Calculated properties

formula	space group	system	method	remark	result
hexagonal La2O3	P-3m1, trigonal	O_i defect, charge -1, spin 1/2, about C2h symmetry, nucleus: O with 4 La at 2.35 to 2.41 Å and 1 O at 2.47 Å, 2.47 Å from the atom with the most spin, mean of 2 alike	DFT-HSE06	this charge is never the stable one	isotropic part of the ¹⁷O hyperfine tensor -21.9 MHz; axial component of the ¹⁷O hyperfine tensor, (A∥ − A_iso)/2 -18.4 MHz; ¹⁷O quadrupolar coupling constant C_Q -0.72 MHz; EFG asymmetry parameter η 0.26; Voronoi spin population of the atom 0.105 electrons; PAW-sphere s spin population of the atom 0.004 electrons
gaseous InCl(NMe2)2	-	-	PBE0-D3(BJ)	a structure keeps a stray imaginary mode	molecular dipole moment 2.93 D; energy of the highest-lying occupied molecular orbital -6.00 eV; calculated HOMO–LUMO gap 4.76 eV; E_ZPVE 429.1 kJ mol⁻¹; standard molar entropy at 298 K 476 J/(mol K); ω of the strongest IR band (harmonic) 2969 cm-1
Zn-O bond-breaking reaction between H3PO4 and Zn(OH)(H2O)2-OIn(OH)2(H2O) in water (model cluster for oxides of In, Ga, Zn or Sn, including IGZO and ITO)	-	3 further explicit waters, etchant at 1 mol/L, a path on which the metal first binds the new group	r2SCAN-D4/SMD//B3LYP-D4	this method missed its lab check; the change with temperature is unreliable; the metal has fewer neighbors than in many solids, so may react far more easily than its film; the metal may hold too few waters; ωB97M-V's barriers on metals are below measured ones; forms with a further bridge, which can be much lower, were left out	common logarithm of the transition-state theory (TST) rate per bond per second in 1 molar etchant at 80 °C 8.1; common logarithm of the transition-state theory (TST) rate per bond per second in 1 molar etchant at 160 °C 8.9
phosphorus–hafnium neutral-atom pair in isolation	-	lowest electronic state found	scalar-relativistic r2SCAN	-	E(HOMO) at a distance of 2 Å -4.91 eV
Ni4Au2Si7	C2/m	r2SCAN structure, axes b < c < a	r2SCAN+SOC	-	ρ·λ (constant-MFP model, with ρ taken as 3/Tr σ) 24.9 ×10⁻¹⁶ Ω m²
reaction cyclo[CH(Si)CHCHCHCH]* → (Cp)* + Si* on Ni/Si-terminated NiSi(111)	-	-	RPBE//rev-vdW-DF2	not checked against measurements	ΔE of reaction with adsorbates at infinite separation -0.54 eV
the gas-phase reaction CH3CH2SH + Si(O)(OSiH3)2 → Si(OH)(OSiH3)2(SCH2CH3)	-	second reactant: a molecular model of a silanone, which is an Si=O; surface modeled: silica	ωB97X-D3(BJ)	-	entropy change of the reaction at 298 K and 1 bar -182.2 J/(mol K); zero-point vibrational energy contribution to the heat of reaction 12.2 kJ mol⁻¹
second intermediate in the aqueous cleavage of the Si-O bond of Si(OH)2(O⁻)-OSiH3 (a cluster model of SiO2 in an alkali) by water (helped by H3PO4)	-	3 further explicit waters, etchant at 1 mol/L, associative path; at this point: adduct	ωB97M-V/SMD//B3LYP-D4	-	WBI of the Si–O bond to the leaving group 0.49; intrinsic atomic orbital (IAO) charge on the Si center 1.86 e; leaving O atom charge (IAO) -0.99 e
CH3CH2C adsorbed on Mo/Si-terminated tetragonal MoSi2(110)	-	-	RPBE//rev-vdW-DF2	the same calculation in rev-vdW-DF2 missed its lab check	E_f (vs. CH4(g), H2(g)) 2.40 eV
N-for-O substitution at the (010)-plane 180° ferroelectric domain wall in o-phase (Pca2_1) HfO2	-	with the tetragonal pattern kept and the polar layers in register, charge -1, defect at (0.25, 0.25, 0.25) of the non-polar parent's cell, 4-fold O site, one defect per 53 Å² of wall, wall moving with oxygen staying in its cation tetrahedron	LDA on r2SCAN+rVV10 geometries	not checked against measurements	energy barrier for moving the defect-free domain wall over the same wall area 0.191 eV
(benzene)(1,3-cyclohexadiene)ruthenium adsorbed on Mo(110), with half a layer of O in threefold hollows (2×1)	-	coverage 0.89 per nm², intact	r2SCAN+rVV10	partly dissociated, with a bond stretched by over 18%; at best metastable, as a reacted form is lower in r2SCAN+rVV10	adsorption-induced deformation energy of the surface 0.43 eV; adsorbate preparation energy 3.53 eV; interaction energy of the deformed adsorbate and surface -5.05 eV; E_ads,nl (nonlocal dispersion part of the adsorption energy) -1.10 eV
Al on N's site in a stack of amorphous SiO2 between TiN(001) electrodes with 1.7 more O per nm²	-	2.0 Å from the electrode's outer plane at interface 1, at a site bonded to 5 Ti, 8.6×10¹³ per cm²	DFT-HSE06	one site in one model; the defect moves or rebonds away from this site; only its sign was checked against measurements	change in the barrier to electrons at the gate electrode (positive when the effective work function goes up) -0.34 eV
Cu-Al compound CuAl2	I4/mcm, tetragonal	hydrogen trapped by the aluminum vacancy	r2SCAN+rVV10 on rescaled r2SCAN geometries	not checked against measurements	log10 of the vacancy concentration per host atom required to trap 50% of the H at 100 °C -4.1; log10 of the vacancy concentration per host atom required to trap 50% of the H at 400 °C -2.3; log10 of the vacancy concentration per host atom required to trap 50% of the H at 800 °C -1.5
gaseous TiCpH⁺	-	doublet, cation of: (cyclopentadienyl)hydridotitanium	ωB97X-D3(BJ)	-	shortest centre–ligand Ti–C bond distance 2.257 Å; maximum centre-to-ligand Ti–C distance 2.323 Å; distance between the central Ti atom and a coordinating H atom 1.713 Å; angle subtended at Ti by the cyclopentadienyl ring centre and the H atom 178 deg
gaseous BH(NH2)2	-	name: diaminoborane	ωB97M-V//ωB97X-D3(BJ)	not checked against measurements	adiabatic ionization potential 9.34 eV
L12 Al3Sc(111) / CsCl-type IrAl(110) junction	-	listed from the bottom up, matched at 5:12 surface cells, strained by up to 1.8%, each crystal's close-packed rows turned from the last one's by 19°	PBEsol + Landauer transport	the same calculation in r2SCAN missed its lab check on sharp joins of pure metals; an idealized interface; a layer is distorted or partly rebuilt	Sharvin-corrected specific resistance 4.75 fΩ m²; average reflection probability for electrons incident from the lower Al3Sc 74.4 %; mean backscattering probability for electrons from the upper IrAl 58.5 %; Landauer conductance per unit area 0.1400 ×10¹⁵ S/m²
reaction Ru(EtCp)(dmpd)* → Ru(EtCp)* + dmpd* on Ru(10-15)	-	dmpd: 2,4-dimethylpentadienyl	harmonic transition-state theory on optB88-vdW//rev-vdW-DF2	the same calculation in rev-vdW-DF2 missed its lab check on barriers; the barrier may be far too high, as the path may not begin at the reactant's lowest pose	log10 of the forward rate coefficient in s⁻¹ at 200 °C 6.6; log10 of the forward rate coefficient in s⁻¹ at 300 °C 7.7; log10 of the forward rate coefficient in s⁻¹ at 400 °C 8.4; log10 of the reverse rate coefficient in s⁻¹ per surface site at 300 °C, for unit coverages of the reacting species -11.9; log10 of the reactive sticking coefficient at 300 °C 0.0
adsorbed AlH3Cl on Rh(111)	-	-	RPBE//rev-vdW-DF2	the same calculation in rev-vdW-DF2 missed its lab check	formation energy w.r.t. Al(s) + HCl(g) + H2(g) -3.47 eV
bare W(110)	-	ordered monolayer of the thiol C4H10S (R-SH → RS* + ½ H2, R = butyl), 4.72 molecules per nm², 1 per cell	BEEF-vdW on rev-vdW-DF2 geometries	not checked against measurements	SAM formation energy per molecule vs the unfunctionalized surface and gas-phase precursor (negative if exothermic) -2.27 eV; substrate work function before coating 5.07 eV
Ti-doped t-ZrO2 (P42/nmc, 9.38% Ti on cation sites)	-	stress-free, one quasi-random Zr29Ti3O64 cell	r2SCAN+rVV10	-	average AIM (Bader) charge of Ti 2.33 e; average AIM (Bader) charge of Zr 2.70 e; average AIM (Bader) charge of O -1.33 e
Si-O bond breaking by NH2O⁻(aq) in SiO2 modeled as a SiF3-OSi(OH)3 cluster	-	3 further explicit waters, etchant at 1 mol/L, associative path	ωB97M-V/SMD//B3LYP-D4	this method missed its lab check	in vacuo electronic energy contribution to the free energy of activation at 25 °C 54.3 kJ mol⁻¹; continuum solvation term of the activation Gibbs energy ΔG‡ at 25 °C 1.8 kJ mol⁻¹; ZPE contribution to ΔG‡ at 25 °C -5.7 kJ mol⁻¹; thermal enthalpy contribution to the Gibbs free energy of activation at 25 °C -2.4 kJ mol⁻¹; entropy correction (-TΔS) to the Gibbs activation energy at 25 °C 5.9 kJ mol⁻¹
the gas-phase reaction GaCl(NH2)2 → Ga(NH2)2 + Cl	-	-	r2SCAN-D4//PBE0-D3(BJ)	not checked against measurements	bond dissociation enthalpy at 298 K 436.8 kJ mol⁻¹
non-polar orthorhombic (Pbcn) HfO2 with Zr on 25% of the cation sites, with the dopants filling adjacent cation planes in turn, normal to the polar phase's c axis	-	stress-free, Hf24Zr8O64 cell	r2SCAN+rVV10	-	ECN of Zr 5.8; mean Zr bond length 2.095 Å; ECN of Hf 5.9; mean Hf bond length 2.082 Å; ECN of O 2.9; mean O bond length 2.085 Å
gaseous CS2⁺	-	doublet, cation of: carbon disulfide	ωB97X-D3(BJ)	-	zero-point energy 0.160 eV
gaseous Co(EtCp)H	-	name: (ethylcyclopentadienyl)hydridocobalt	ωB97M-V//ωB97X-D3(BJ)	not checked against measurements; spin-contaminated	ionization energy without geometry relaxation 8.10 eV
hafnon (HfSiO4)	-	V_Hf defect, net spin 0 μB at charge 0 and 1 μB at charge -1	HISS	one charge is never the lowest (negative U)	mass-weighted lattice relaxation ΔQ between the 0 and -1 charge states 6.23 amu^½ Å; maximum atomic displacement between charge states 0 and -1 0.88 Å
parallel-oriented WS2 bilayer during a lateral shift of its top layer from AbA BcB to AbA CaC stacking	-	under a vertical pressure of 1 GPa, sites lettered from the bottom, anions in capitals	r2SCAN+rVV10	not checked against measurements	shear-type domain boundary energy (Frenkel-Kontorova) 1.128 eV/nm; E_DW (tensile wall, FK model) 1.809 eV/nm; tensile domain wall width (Frenkel-Kontorova model) 6.14 nm
diffusion of the Al vacancy along the Σ5 (310)[001] symmetric tilt grain boundary in L12 Al3Sc	-	-	DFT-PBEsol	not checked against measurements	diffusion barrier along [001] 0.78 eV; diffusion barrier along [1-30] 1.46 eV; excess migration barrier over bulk for the easiest direction -0.21 eV; migration barrier in the easiest direction minus the bulk's, plus the segregation energy -1.29 eV
Al-Ni-Sc compound Al2NiSc	Cmcm, orthorhombic	-	PBEsol + Boltzmann transport	the same calculation in r2SCAN missed its lab check	a-axis phonon-limited resistivity at 673 K 29.8 μΩ-cm; electrical resistivity due to phonon scattering at 673 K, current along b 52.1 μΩ-cm; electron-phonon resistivity at 673 K along [001] 63.4 μΩ-cm; directionally averaged electron-phonon resistivity at 673 K 43.8 μΩ-cm
gaseous CoCl2(SMe2)	-	name: dichloro(dimethyl sulfide)cobalt	ωB97X-D3(BJ)	-	Hirshfeld charge on Co 0.32 e; q_Hirshfeld per Cl atom -0.31 e; Hirshfeld charge on the dimethyl sulfide ligand 0.29 e; net Hirshfeld spin population at the Co site 2.66; spin population (Hirshfeld) of each chlorine atom 0.12; Hirshfeld spin population on the dimethyl sulfide ligand 0.10
L12 Al3Sc(111) / about 5 Å of melt-quenched TaN / L12 Al3Sc(111) junction	-	the lowest in energy of 3 small samples, listed from the bottom up, close-packed rows parallel, the two leads aligned	DFT-r2SCAN	this method missed its lab check; a learned potential made the glass; the film has reacted with the leads; the parted faces rebuild	relaxed work of separation at the weakest rigid cut 2.34 J/m^2
low-density amorphous structure of InGaZnO4 at 5.53 grams per cubic centimetre	-	O atom (neighbours Ga at 1.84 Å (which has 4 O), Zn at 1.85 Å (4 O), Zn at 1.96 Å (4 O); H at 2.24 Å; 2.24 Å from the defect) at interstitial H (charge 0; as H on metal; nearest metals Zn at 1.7 Å, Zn at 1.7 Å, Ga at 3.0 Å, Zn at 3.3 Å and In at 3.4 Å)	HSE06 on r2SCAN geometries	a learned potential made the glass; the structure isn't a minimum in HSE06; this form is never the stable one in HSE06	A_iso(¹⁷O) -62.0 MHz; oxygen-17 principal hyperfine parameter A of smallest magnitude -37.0 MHz; principal value of A(¹⁷O) with the second-largest magnitude -38.0 MHz; oxygen-17 principal hyperfine parameter A of largest magnitude -112 MHz